DFT results

[r2SCAN meta-GGA] FeNi₂Pd₉ [P4/mmm, No. 123]: mean Bader atomic volume of iron = 10.6 Å³, mean Bader atomic volume of nickel = 11.2 Å³, mean Bader atomic volume of palladium = 15.2 Å³
[r2SCAN meta-GGA] Al₂S₈Zn₅ [I-4m2, No. 119]: mean Bader atomic volume of zinc = 13.1 Å³, mean Bader atomic volume of aluminum = 5.3 Å³, mean Bader atomic volume of sulfur = 28.1 Å³
[r²SCAN+rVV10] Ba4AuGa [P4/mmm]: mean Bader atomic volume of barium = 41.1 Å³, mean Bader atomic volume of gold = 43.6 Å³, mean Bader atomic volume of gallium = 44.2 Å³
[r2SCAN meta-GGA] LaRhTe [P3m1, No. 156]: mean Bader atomic volume of lanthanum = 22.0 Å³, mean Bader atomic volume of rhodium = 23.7 Å³, mean Bader atomic volume of tellurium = 28.1 Å³
[r2SCAN meta-GGA] F₈Li₂NaPd [P2/m, No. 10]: mean Bader atomic volume of sodium = 8.3 Å³, mean Bader atomic volume of lithium = 3.0 Å³, mean Bader atomic volume of palladium = 10.3 Å³, mean Bader atomic volume of fluorine = 14.4 Å³
[r2SCAN meta-GGA] YScPdAu [Amm2]: mean Bader atomic volume of yttrium = 15.4 Å³, mean Bader atomic volume of scandium = 12.2 Å³, mean Bader atomic volume of palladium = 27.7 Å³, mean Bader atomic volume of gold = 29.7 Å³
[r²SCAN+U] CrO₆SbY [P-31c, No. 163]: mean Bader atomic volume of yttrium = 12.8 Å³, mean Bader atomic volume of chromium = 6.7 Å³, mean Bader atomic volume of antimony = 8.9 Å³, mean Bader atomic volume of oxygen = 13.6 Å³
[r2SCAN meta-GGA] NiRu3As6P2 [P2/m]: mean Bader atomic volume of nickel = 11.3 Å³, mean Bader atomic volume of ruthenium = 15.2 Å³, mean Bader atomic volume of arsenic = 17.4 Å³, mean Bader atomic volume of phosphorus = 15.8 Å³
[r2SCAN meta-GGA] Pd₃Se₂ [R32, No. 155]: mean Bader atomic volume of palladium = 17.7 Å³, mean Bader atomic volume of selenium = 20.7 Å³
[r2SCAN meta-GGA] AuMnPd₄ [Cmmm, No. 65]: mean Bader atomic volume of manganese = 10.7 Å³, mean Bader atomic volume of palladium = 15.7 Å³, mean Bader atomic volume of gold = 18.2 Å³
[r2SCAN meta-GGA] La3YPt4 [P-1]: mean Bader atomic volume of lanthanum = 21.4 Å³, mean Bader atomic volume of yttrium = 15.8 Å³, mean Bader atomic volume of platinum = 28.9 Å³
[r2SCAN meta-GGA] PPd₅Zr [P4/mmm, No. 123]: mean Bader atomic volume of zirconium = 12.5 Å³, mean Bader atomic volume of palladium = 16.8 Å³, mean Bader atomic volume of phosphorus = 13.2 Å³
[r²SCAN+rVV10] EuOs₄Sb₁₂ [Im-3, No. 204]: mean Bader atomic volume of europium = 21.1 Å³, mean Bader atomic volume of osmium = 21.7 Å³, mean Bader atomic volume of antimony = 24.9 Å³
[r2SCAN meta-GGA] Au₂In₉La₃ [Immm, No. 71]: mean Bader atomic volume of lanthanum = 25.0 Å³, mean Bader atomic volume of gold = 26.4 Å³, mean Bader atomic volume of indium = 25.6 Å³
[r2SCAN meta-GGA] AlNb₄Ti₄ [Fmmm, No. 69]: mean Bader atomic volume of titanium = 13.5 Å³, mean Bader atomic volume of niobium = 20.9 Å³, mean Bader atomic volume of aluminum = 20.9 Å³
[r2SCAN meta-GGA] Au₂GaLa₂ [P4/mbm, No. 127]: mean Bader atomic volume of lanthanum = 22.5 Å³, mean Bader atomic volume of gold = 28.1 Å³, mean Bader atomic volume of gallium = 28.0 Å³
[r²SCAN+rVV10] Cl₄NaY [P2/c, No. 13]: mean Bader atomic volume of sodium = 9.2 Å³, mean Bader atomic volume of yttrium = 14.1 Å³, mean Bader atomic volume of chlorine = 33.9 Å³
[r²SCAN+U] Ca₅FeO₁₈Si₆ [P-1, No. 2]: mean Bader atomic volume of calcium = 12.0 Å³, mean Bader atomic volume of iron = 10.1 Å³, mean Bader atomic volume of silicon = 2.8 Å³, mean Bader atomic volume of oxygen = 16.6 Å³
[r2SCAN meta-GGA] Ge₃Pt₄SbSr₂ [P-4m2, No. 115]: mean Bader atomic volume of strontium = 17.9 Å³, mean Bader atomic volume of platinum = 24.7 Å³, mean Bader atomic volume of germanium = 16.9 Å³, mean Bader atomic volume of antimony = 21.3 Å³
[r2SCAN meta-GGA] Pd7InSb2As2 [I4/mmm]: mean Bader atomic volume of palladium = 18.1 Å³, mean Bader atomic volume of indium = 14.6 Å³, mean Bader atomic volume of antimony = 24.8 Å³, mean Bader atomic volume of arsenic = 20.7 Å³
[r2SCAN meta-GGA] Ag₄AlIn₂Sr [R-3m, No. 166]: mean Bader atomic volume of strontium = 21.2 Å³, mean Bader atomic volume of silver = 24.1 Å³, mean Bader atomic volume of indium = 24.6 Å³, mean Bader atomic volume of aluminum = 11.6 Å³
[r2SCAN meta-GGA] KO₆Rb₃Se₂ [P-3m1, No. 164]: mean Bader atomic volume of rubidium = 27.2 Å³, mean Bader atomic volume of potassium = 18.1 Å³, mean Bader atomic volume of selenium = 20.8 Å³, mean Bader atomic volume of oxygen = 18.1 Å³
[r2SCAN meta-GGA] Sc2CrMn3 [C2]: mean Bader atomic volume of scandium = 12.6 Å³, mean Bader atomic volume of chromium = 19.5 Å³, mean Bader atomic volume of manganese = 20.3 Å³
[r2SCAN meta-GGA] Cr₄V₅ [I4/mmm, No. 139]: mean Bader atomic volume of vanadium = 11.9 Å³, mean Bader atomic volume of chromium = 13.4 Å³